hexagonal FeCo2 (space group No. 187), biaxial ε∥ = +2.4%, (0001) plane by EAM (force field) -> mean atomic volume 11.6 Å³/atom